Simulation summary

cyclo[C(CC)CCCHCH] adsorbed on Al/Ru-terminated RuAl(110) was studied in rev-vdW-DF2 (remark: this method missed its lab check), where its ΔE_form (ref. CH4(g) and H2(g)) equals 8.71 eV.
Within r²SCAN ΔSCF, a Ga atom (neighbours O at 1.86, 1.89 and 1.90 Å; H at 1.54 Å; nearest metal Ga at 3.09 Å; 1.54 Å from the defect) at an O vacancy holding one H (charge -1; as H on metal; the missing O was bonded to 3 Ga; nearest metals Ga at 1.7 Å, Ga at 1.8 Å, Ga at 2.2 Å, In at 3.2 Å and Ga at 3.4 Å) in amorphous In-Ga-O with In:Ga = 1:5 (remark: not checked against measurements; a learned potential made the glass; metals trap two of the electrons, and in HSE06 such forms are almost never as stable as charge +1; without the cell's charged background, about 0.2 eV higher per unit of positive charge) is found to have a Ga 2p XPS binding energy shift vs. the mean over Ga atoms in the defect-free film of 0.26 eV.
The etch reaction MgO(s) + 2 HCl(g) + en(g) → MgCl2(en)(g) + H2O(g) (en = ethylenediamine) of MgO in its bulk form [Fm-3m] was studied in rev-vdW-DF2//r²SCAN+rVV10 (remark: only r2SCAN+rVV10 has a lab check's verdict), where its net reaction energy per atom removed equals -0.81 eV.
Within r²SCAN, N on O's site next to Si on Y's site in cubic Y2O3 [Ia-3] (charge 0, C1 symmetry, local vibrational mode: the 4th highest of 4, mainly a stretch of O-Si) is found to have a displacement angle θ relative to ⟨110⟩ (defect Si) of 15 °.
Re at the Σ5 (210)[001] symmetric tilt grain boundary in fcc Cu (one solute atom per 0.86 nm²) was studied in PBEsol (remark: only its sign in r2SCAN was checked against measurements), where its solute-induced change in the work of separation per solute atom in the Rice-Wang model, lowest-energy site on either fracture surface (negative = embrittling) equals -0.17 eV.
Within rev-vdW-DF2, the band of the bend of CH bonded to two C (mixed with the C-C stretch of CH bonded to two C; the 4th highest in wavenumber of 9 such; one mode per cell) at the reacting site after the step Si-H* + SiPh(OMe)3 → Si-SiPh(OMe)2* + MeOH on Si(100)-(2×1), with one H on each dimer atom (1.2 nm² cell) (remark: not checked against measurements; the product may have lower forms) is found to have an absolute IR intensity A per cell (E-field perpendicular to the surface) of 2.1 km/mol.
Within PBEsol on HSE06 geometries, Ti on Hf's site next to Zr on Hf's site in monoclinic HfO2 [P21/c] (charge -2, spin 1, about C1 symmetry, nucleus: Zr with 7 O at 1.96 to 2.31 Å, part of the defect, 3.91 Å from the atom with the most spin) is found to have a net spin within the atom's Voronoi cell of 0.043 electrons.
Within rev-vdW-DF2, an ordered monolayer of the phosphonic acid C11H23O3P (R-PO(OH)2 → RPO3H* + ½ H2, R = undec-10-enyl) on bare Ni(111) surface (molecules packed at 3.85 per nm², 1 to a cell) (remark: this kind of calculation missed its lab check; such tilts were far too large) is found to have an inclination of the molecular tails to the surface normal of 47 °.
Within HSE06 on r²SCAN+rVV10 geometries, wurtzite Al0.67Sc0.33N with Zn on 8.33% of the cation sites and Ti on 8.33% of the cation sites (stress-free, one quasi-random Al24Sc16Ti4Zn4N48 cell, lowest unconstrained path found for polarization reversal in 48 formula units) is found to have a calculated bandgap energy (at the transition state) of 1.91 eV.
Within r²SCAN, magnesium at the Σ7 (0001) twist grain boundary in hexagonal close-packed ruthenium (solute on the Ru site 3.2 Å away from the interface plane, boundary area of 1.33 nm² per solute atom) (remark: this method missed its lab check) is found to have an impurity segregation energy with respect to the substitutional position in bulk Ru (negative = attractive) of 0.09 eV.
Within PBEsol on r²SCAN geometries, Ir migration by the vacancy mechanism in ZrC [Fm-3m] (on C's site, paired with a vacancy of C) (remark: not checked against measurements) is found to have an E_b(solute–vacancy), with E_b > 0 for attraction of 0.41 eV.
An O atom (bonded to 1 In, 1 Ga and 2 Zn; 3.11 Å from the defect) at an O vacancy (charge +2; the missing O was bonded to 1 In, 1 Ga and 2 Zn; nearest metals Zn at 1.9 Å, Ga at 2.2 Å, In at 2.6 Å, Zn at 2.7 Å and Zn at 3.0 Å) in amorphous InGaZnO4 of low density (4.75 g/cm³) was studied in r²SCAN (remark: such values missed their lab check; a learned potential made the glass; includes a lasting rearrangement of the glass), where its electric quadrupole coupling constant C_Q of the O-17 nucleus equals 3.83 MHz and its quadrupolar asymmetry parameter η_Q equals 0.33.
the gas-phase reaction BBr3 + CH3CH2OH → BBr2OCH2CH3 + HBr was studied in CCSD(T)//ωB97X-D3(BJ) (remark: the same calculation in ωB97M-V missed its lab check on activation energies; its basis overbinds saddles with such heavy atoms, so the barrier is probably too low), where its ΔH‡(298 K) relative to separated reactants on the singlet surface equals 5.6 kJ/mol.
One impact of a neutral 25 eV Ar atom on free h-BN monolayer in vacuum (normal incidence, on a line 0.71 Å from B and 0.73 Å from N, both at the top, slab at 0 K, depth measured down from the highest host atom, negative above it) was studied in r²SCAN molecular dynamics (remark: one trajectory, not a mean), where its potential energy change at 81.5 fs equals 11.46 eV, its potential energy change at 110.1 fs equals 11.57 eV, its potential energy change at 150.4 fs equals 10.83 eV and its potential energy change at 192.3 fs equals 11.03 eV.
heavily titanium-doped 3C-SiC (F-43m, doping concentration 3.0×10²¹ cm⁻³, 6.25% C-site substitution) (ordered neutral dopants, r2SCAN lattice parameters of the pristine host, site symmetry 3m, spin-orbit coupling neglected) was studied in HSE06 on r²SCAN geometries (remark: not checked against measurements; the valence band edge is ill-defined), where its calculated mean energy of the second-lowest Ti d level in the gap (above the valence band edge) equals 1.95 eV, its calculated bottom of the second-lowest Ti d level in the gap (above the valence band edge) equals 1.86 eV, its calculated top of the second-lowest Ti d level in the gap (above the valence band edge) equals 2.06 eV, its filling of the second-lowest Ti d level in the gap equals 100 % and its share on Ti of the second-lowest Ti d level in the gap equals 47 %.
Within a mean-field microkinetic model on r²SCAN+rVV10//rev-vdW-DF2 (worse than guessing on published processes), Mo thermal ALD on Mo(321) (precursor: Mo(allyl)Cp(CO)2, reactant: N2H4) (doses: 10 Pa for 2 s then 100 Pa for 10 s, with 5 s purges) (remark: this model missed its lab check; every site acts as a step edge in the model; the precursor already loosens a ligand as it lands; the model has no sink for the precursor's carbon, so any that stays limits growth; saturation is unsure, as dense layers rebuild the surface; self-limited growth, with solid C favoured) is found to have a net Mo gain per ALD cycle at a substrate temperature of 400 °C of 0.21 atoms/nm².
Within r²SCAN+rVV10, the band of the antisymmetric C-H stretch of CH3 bonded to C (the highest in wavenumber of 3 such; 2 modes per cell) at the reacting site after the step ZnEt2 → ZnEt* + Et* on clean Rh(111) surface (cell covering 1.0 square nanometres) (remark: not checked against measurements; the product may have lower forms) is found to have an absolute IR intensity A per cell (E-field perpendicular to the surface) of 21 km/mol.
A Ge atom (bonded to 1 Si at 2.43 Å and 2 Ge at 2.46 to 2.61 Å; 2.0 Å from the defect's centre; 4.9 Å into the Si0.5Ge0.5 from the interface) at a Si vacancy (charge -1; spin moment 1 μB; 3.5 Å into the Si0.5Ge0.5 from the interface) in a stack of commensurately grown Si0.5Ge0.5 on the (001) surface of silicon was studied in r²SCAN ΔSCF on HSE06 geometries (remark: atoms' shifts narrowly missed their lab check; one small model of the interface; the mean of any spin-split line; includes a move of the unpaired electrons, which photoemission may not show), where its Ge 2p chemical shift relative to the same atom in the absence of the defect equals -0.40 eV.
A Zn atom (bonded to 4 O; 3.02 Å from the defect) at interstitial H (charge +1; as a hydroxyl; nearest metals Ga at 2.4 Å, Zn at 2.4 Å, Zn at 2.5 Å, Zn at 2.9 Å and Zn at 3.0 Å) in amorphous Ga-Zn-O with Ga:Zn = 1:2 was studied in r²SCAN (remark: not checked against measurements; a learned potential made the glass; includes a lasting rearrangement of the glass; without the cell's charged background, about 0.2 eV higher per unit of positive charge; with the core hole its sign may differ), where its initial-state Zn 1s core-level shift (CLS) from the mean Zn binding energy in the defect-free film equals 0.10 eV and its initial-state ΔBE(Zn 1s) vs. the same atom without the defect equals 0.17 eV.
Within HSE06 on r²SCAN geometries, P-site Si at a perfect (undissociated) screw dislocation in cubic indium monophosphide (InP) [#216] (Burgers vector 1/2⟨110⟩, line along ⟨110⟩, core structure: glide set, reconstructed with a double period, one defect per 16.7 Å of line) (remark: the same calculation in r2SCAN missed its lab check in Si; the core shifts or is rebuilt, so it depends on the defects' spacing) is found to have a defect–dislocation interaction energy, attraction counted as positive, Fermi energy 0.55 eV above the valence band edge of 1.26 eV and a defect–dislocation interaction energy, attraction counted as positive, Fermi energy 1.25 eV above the valence band edge of 0.66 eV.
a regular As-As bond near the interface of Al2O3 on As-terminated In0.5Ga0.5As(001) (1.2 Å into the In0.5Ga0.5As from interface 1, the upper As-terminated (001) face of In0.5Ga0.5As against Al2O3, total charge 0, reaction: among the atoms of As-As + NH3, a step that breaks As-Al, O-Al and N-H and forms As-H) was studied in HSE06 (remark: one path at one site in one model; the reactants have a lower arrangement; not checked against measurements), where its initial-state energy on the reaction path, measured from the bare neutral site and isolated NH3 equals -0.03 eV.
the encounter complex in the gas-phase protolytic reaction of Ti(OH)2I2 with H2O yielding Ti(OH)3I and HI (S = 0) was studied in ωB97X-D3(BJ), where its Ti-I internuclear distance for the bond broken in going from reactants to products equals 2.63 Å, its Mayer bond order of the Ti–I bond broken in the reaction equals 0.96, its H-O internuclear distance for the bond broken in going from reactants to products equals 0.97 Å, its Mayer bond order of the H–O bond broken in the reaction equals 0.94, its separation of the titanium and oxygen atoms between which the reaction forms a bond equals 2.24 Å and its Ti-O Mayer bond order (bond formed by the reaction) equals 0.38.
Within HSE06, Rh_Bi in monoclinic BiSbTe3 [#10] (ordered phase of the alloy) is found to have a closest rhodium–tellurium distance, charge state 0 of 2.67 Å and a displacement of Rh from the lattice site in charge state 0 of 0.34 Å.
a vacuum-separated Hf0.5Zr0.5O2 (001) slab containing 6 cation planes and constructed from the non-centrosymmetric orthorhombic structure (space group Pca2_1) (polar axis c, Hf and Zr in alternate planes, with 1 × (O replaced by N on the positive face and O replaced by F on the negative face) per 26 Å² cell) was studied in LDA on r²SCAN+rVV10 geometries (remark: not checked against measurements; rough, as the bare film leaves this phase), where its energy change from the bare film (per pair of charges put on the faces, taking up HF and NH3 and giving off H2O, negative if favorable) equals 2.072 eV.
Within r²SCAN+rVV10, one Ne atom in amorphous-phase GeS2 (at rest in the lowest-energy site of one cell, centered 3.21 Å from the nearest atom of the pristine glass, shortest contact Ne–S 3.21 Å) (remark: a learned potential made the glass) is found to have a Ne Bader charge of -0.02 e, a max. atomic displ. (host atoms) of 0.03 Å and an E_strain (glass) of 0.00 eV.
Within r²SCAN+rVV10, the reaction H(g) + Cl* → HCl(g) (abstraction by a radical) at a surface C atom on otherwise H-saturated diamond(001)-2×1 slab (H adsorbed on a neighbouring C atom, 1.01 nm² slab cell) is found to have a q_Bader of the reacting C atom at the TS of 0.04 e, a q_Bader of the reacting Cl atom at the TS of -0.32 e and a q_Bader of the reacting H atom at the TS of 0.02 e.
Within r²SCAN, Cu on Al's site in Al8SbAs7 [F-43m] (an ordered alloy, on the 16e site with 3 As + 1 Sb neighbours at a mean 2.49 Å) (remark: the spin is unsure; this charge state isn't settled) is found to have a μ_Cu in the PAW sphere at defect charge state q = 0 of 0.30 Bohr magnetons.
Within r²SCAN, an interstitial N2 molecule in amorphous In-Ga-Zn oxide (In:Ga:Zn = 4:2:3) (remark: a learned potential made the glass; not checked against measurements; a lower hop is often missed; one hop doesn't show how mobile it is) is found to have a scatter (one standard deviation) among sites beside voids of the barrier for the easiest single jump of N2 to another position in charge state 0 of 0.58 eV.
SiMe4 adsorbed on fluorinated anatase TiO2(101), with 5.2 terminal F and 5.2 bridging F per nm² (coverage 0.86 × 10¹⁴ cm⁻², molecular state) was studied in RPBE-D3//r²SCAN+rVV10 (remark: not checked against measurements), where its E_ad (negative values indicate attraction to the surface) equals -0.38 eV.
The etch step *Ga + *NH2 + HCl(g) + H2O(g) → *Ga-Cl + H2O(g) + NH3(g) (HCl turning NH2 into NH3, with H2O as the proton's relay) on GaN(0001) (0.75 ML NH2 + 0.25 ML NH3, occupying all Ga top sites) (simulation cell with a 1.05 nm² cross-section parallel to the surface) was studied in transition-state theory on HSE06-D3(BJ)//r²SCAN+rVV10 (remark: not checked against measurements; the polar slab has an unscreened field; the saddle may be that of another motion), where its lg(k/s⁻¹) at 25 °C, reactant state an intermediate equals -5.2, its lg(k/s⁻¹) at 250 °C, reactant state an intermediate equals 3.5 and its lg(k/s⁻¹) at 600 °C, reactant state an intermediate equals 8.3.
Within r²SCAN+rVV10 on r²SCAN geometries, Ni_i in amorphous AlN (averaged over the lowest-energy site in each cell) (remark: not checked against measurements; a learned potential made the glass) is found to have a double donor level (+2/+1) above E_v of 0.37 eV and a donor level (+1/0) above E_v of 1.13 eV.
Within r²SCAN-D4//ωB97X-D3(BJ), the gas-phase dissociative ionization e⁻ + MnCp(CO)(PF3) → Mn(CO)(PF3)⁺ + Cp + 2 e⁻ (remark: not checked against measurements; a ground state's spin is unsure) is found to have a reaction threshold energy from thermochemistry at 0 K of 10.69 eV.